| Formula | Space group | Case | Functional | Remark | E<sub>form</sub> [eV] |
|---|---|---|---|---|---|
| Sc4PtAu3 | Pmmm | neutral Pt vacancy, 32-atom cell, from the pure elements | HSE | doubtful: it includes the strain energy of another functional's geometry | 2.80 |
| LiRaFeF6 | P312 | neutral Cu interstitial, 27-atom cell, from the pure elements | r²SCAN+rVV10 | doubtful: it includes the strain energy of another functional's geometry | 1.96 |
| ordered CdSe<sub>0.75</sub>Te<sub>0.25</sub> | No. 6 | neutral missing selenium atom (V<sub>Se</sub>) (site 3 of 3), 32-atom host supercell, chemical potentials taken from the elemental phases | rev-vdW-DF2 | doubtful: it includes the strain energy of another functional's geometry | 2.38 |
| InGa3N4 | I-42m | neutral Ga-on-In antisite, 32-atom cell, from the pure elements | BLYP | doubtful: it includes the strain energy of another functional's geometry | -1.74 |
| V-Ru-Ga compound V<sub>5</sub>RuGa<sub>2</sub> | No. 115 | neutral gallium antisite on the vanadium site (Ga<sub>V</sub>) (site 1 of 2), 32-atom host supercell, chemical potentials taken from the elemental phases | r²SCAN | - | 0.33 |
| LiBeAs | P63mc | neutral As vacancy, 72-atom cell, from the pure elements | DFT-LDA | doubtful: it includes the strain energy of another functional's geometry | 4.25 |
| La<sub>5</sub>Si<sub>3</sub>O | No. 69 | neutral missing lanthanum atom (V<sub>La</sub>) (17-fold site), 36-atom host supercell, chemical potentials taken from the elemental phases | GGA-PBEsol | - | 2.30 |
| La3In3Ga | P-1 | neutral Ga vacancy, 28-atom cell, from the pure elements | HSE | doubtful: it includes the strain energy of another functional's geometry | 2.09 |
| Rh-Co compound RhCo<sub>2</sub> | No. 227 | neutral rhodium antisite on the cobalt site (Rh<sub>Co</sub>), 24-atom supercell, Co-rich conditions | optPBE-vdW | doubtful: it includes the strain energy of another functional's geometry | 0.88 |
| Ca-Pd-Au-In compound Ca<sub>2</sub>PdAu<sub>3</sub>In<sub>2</sub> | No. 156 | neutral missing gold atom (V<sub>Au</sub>) (next to 1 Au, 4 Ca, 3 In and 3 Pd), 32-atom host supercell, chemical potentials taken from the elemental phases | r²SCAN | - | 1.24 |
| ordered Mg<sub>0.125</sub>Cd<sub>0.875</sub>Te | No. 42 | neutral missing tellurium atom (V<sub>Te</sub>) (site 1 of 4), 32-atom host supercell, chemical potentials taken from the elemental phases | PET-OMat-S (machine-learned potential) | - | 2.49 |
| ordered Ta<sub>0.1875</sub>Nb<sub>0.8125</sub> | No. 38 | neutral missing niobium atom (V<sub>Nb</sub>) (site 2 of 7), 32-atom supercell, Ta-rich conditions | GGA-PBEsol | - | 2.83 |
| calcium vanadium oxide (Ca<sub>6</sub>VO<sub>8</sub>) | No. 139 | neutral calcium self-interstitial (Ca<sub>i</sub>), 30-atom host supercell, chemical potentials taken from the elemental phases | AM05 | doubtful: it includes the strain energy of another functional's geometry | -1.52 |
| gallium aluminum sulfide (GaAlS<sub>3</sub>) | No. 155 | neutral missing gallium atom (V<sub>Ga</sub>), 40-atom host supercell, chemical potentials taken from the elemental phases | WC | doubtful: it includes the strain energy of another functional's geometry | 4.51 |
| ordered Mg<sub>0.5</sub>Zn<sub>0.5</sub>Sc | No. 99 | neutral missing zinc atom (V<sub>Zn</sub>), 32-atom host supercell, chemical potentials taken from the elemental phases | PET-OMat-S (machine-learned potential) | - | 1.25 |
| Ga<sub>5</sub>AlP<sub>2</sub>As<sub>4</sub> | No. 156 | neutral missing phosphorus atom (V<sub>P</sub>) (site 1 of 2), 36-atom host supercell, chemical potentials taken from the elemental phases | HSE | doubtful: it includes the strain energy of another functional's geometry | 3.97 |
| tantalum tungsten molybdenum phosphide (TaWMoP<sub>3</sub>) | No. 25 | neutral missing tantalum atom (V<sub>Ta</sub>) (site 1 of 2), 48-atom host supercell, chemical potentials taken from the elemental phases | GGA-PBEsol | - | 3.10 |
| Ag-In-Sn compound Ag<sub>5</sub>In<sub>2</sub>Sn | No. 47 | neutral missing silver atom (V<sub>Ag</sub>) (site 3 of 4), 32-atom host supercell, chemical potentials taken from the elemental phases | GGA-PBEsol | - | 0.40 |
| nickel selenide (NiSe) | No. 164 | neutral missing selenium atom (V<sub>Se</sub>), 36-atom supercell, Ni-rich conditions | r²SCAN | doubtful: it includes the strain energy of another functional's geometry | 1.96 |
| Sr-Ag-Ga compound SrAg<sub>3</sub>Ga<sub>2</sub> | No. 191 | neutral missing strontium atom (V<sub>Sr</sub>), 36-atom host supercell, chemical potentials taken from the elemental phases | GGA-PBEsol | - | 2.33 |
| titanium iridium silicide (TiIrSi) | No. 157 | neutral titanium antisite on the iridium site (Ti<sub>Ir</sub>), 27-atom host supercell, chemical potentials taken from the elemental phases | r²SCAN | - | 1.12 |
| Ba-Pt-Au compound Ba<sub>6</sub>Pt<sub>2</sub>Au | No. 162 | neutral gold antisite on the platinum site (Au<sub>Pt</sub>), 27-atom host supercell, chemical potentials taken from the elemental phases | GGA-PBEsol | doubtful | 0.47 |
| hafnium tantalum carbide (HfTa<sub>7</sub>C<sub>8</sub>) | No. 10 | neutral missing tantalum atom (V<sub>Ta</sub>) (site 1 of 5), 32-atom host supercell, chemical potentials taken from the elemental phases | r²SCAN | - | 4.15 |
| scandium silver aluminum germanide (Sc<sub>3</sub>AgAl<sub>3</sub>Ge<sub>2</sub>) | No. 157 | neutral scandium antisite on the aluminum site (Sc<sub>Al</sub>), 27-atom host supercell, chemical potentials taken from the elemental phases | r²SCAN+SOC | - | 0.30 |